Calculated properties

Calculations on substitutional S on the Cl site in rubidium technetium chloride (Rb2TcCl6) (space group Fm-3m, #225) (1 in 24) with r2SCAN yield a lattice constant a of 9.918 Å, a mean distance from the doped site to its nearest neighbour of 2.074 Å and a change in volume per atom of 0.295 %.

With HSE06, we obtain for a (110)-oriented surface of lutetium hafnium oxide (Lu4Hf3O12) (space group P-1, #2) (7.8 Å film) a computed smallest direct gap of 5.177 eV.

With r2SCAN+SOC, we obtain for a (11-20)-oriented surface of BaLa2Pt intermetallic (space group R-3m, #166) (4.2 Å film) a work function of 2.56 eV.

With PBEsol, we obtain for substitutional Cd on the Bi site in calcium bismuth antimonide (Ca4Bi2Sb) (space group I-42d, #122) (1 in 8) a substitution energy of 0.65 eV.

With HSE06, we obtain for a (100)-oriented surface of cobalt germanide (Co2Ge) (space group Pnma, #62) (9.9 Å film) a computed band gap of 0.00 eV. Experimentally, bulk Co2Ge (hexagonal, P63/mmc) has a band gap of 0 eV (metallic, no gap).

With PBEsol, we obtain for Ba2AuTe2F2 (space group P-4m2) a density of states within about 0.4 eV of the Fermi level of 0.416 states/eV per atom.

Calculations on W3S5Te (space group Cm, #8) with HSE06+D3 yield a volume of 19.3 Å³/atom.

Calculations on substitutional Al on the Pb site (site 3 of 6) in Pb6SnSe4Te3 (space group Cm, #8) (1 in 18) with SG4 yield a computed widest gap near the Fermi level of 0.354 eV and a computed gap between filled and empty levels of 0.000 eV.

Calculations on La8CoCu2 (space group C2/m) with r2SCAN yield a lattice constant a of 19.20 Å, a lattice constant b of 3.973 Å and a lattice constant c of 8.947 Å.

Calculations on SrRhO6At (space group P312, #149) with PBEsol yield a volume of 14.7 Å³/atom.

With HSE12s, we obtain for RbBrF2 (space group R-3m, #166) a computed smallest direct gap of 4.933 eV.

With PBEsol, we obtain for a (100)-oriented surface of zirconium copper silicide (ZrCu2Si2) (space group I4/mmm, #139) (7.4 Å film) a surface energy of 2.01 J/m2.

Calculations on Pd substituting for Ir in IrCoNi2Al4 (space group R-3m) (1 in 4) with r2SCAN+rVV10 (remark: doubtful: it includes the strain energy of another functional's geometry) yield a substitution energy of 0.38 eV.

With HISS, we obtain for iron aluminum silicide (Fe5Al4Si) (space group P4/mmm, #123) a computed band gap of 0.00 eV.

With SevenNet-l3i5 (machine-learned potential), we obtain for a (100)-oriented surface of Sr2Pd2Ag intermetallic (space group P4/mbm, #127) (14.8 Å film) a surface energy of 0.48 J/m2.

Calculations on a (110)-oriented Ag2HgGeS2Te2 surface (space group Fmm2, #42) (6.0 Å film) with PBEsol yield an ionization energy of 5.49 eV.

With r2SCAN, we obtain for a (11-20)-oriented surface of barium lanthanum palladium antimonide (BaLaPd2Sb2) (space group P-3m1, #164) (4.6 Å film) a density of states within about 0.2 eV of the Fermi level of 1.234 states/eV per atom.

With MACE-MPA-0 (machine-learned potential), we obtain for Cu2Ge3O8 (space group C2/m, #12) (remark: not the ground state) a volume of 10.8 Å³/atom.

Calculations on a (11-20)-oriented ordered InAs0.4Sb0.6 surface (space group R-3m, #166) (6.1 Å film) with LDA yield a density of states within about 0.2 eV of the Fermi level of 0.529 states/eV per atom.

With r2SCAN+D3(BJ)-ATM, we obtain for a neutral P vacancy (site 3 of 7) in indium gallium aluminum phosphide (In4Ga2AlP7) (space group R3m, #160) (42-atom cell) (remark: doubtful) a computed widest gap near the Fermi level of 0.560 eV.

With HSE06, we obtain for a (010)-oriented surface of Zr2ZnAl intermetallic (space group Amm2, #38) (10.1 Å film) a density of states within about 0.2 eV of the Fermi level of 0.774 states/eV per atom.

With rVV10, we obtain for an ultrathin sheet of ScTeI (space group P3m1, #156) (1 layer) a cleavage energy of 0.34 J/m2.

With r2SCAN, we obtain for a neutral W vacancy (next to 4 Ta, 3 Ti and 1 W) in TiTaW2 intermetallic (space group P-3m1, #164) (36-atom cell) a mean outward shift of the defect site's first shell of neighbours of -0.065 Å and a largest shift of a host atom of 0.093 Å.

With rev-vdW-DF2, we obtain for HfZrPt2S8 (space group P2/m) a volume of 20.4 Å³/atom.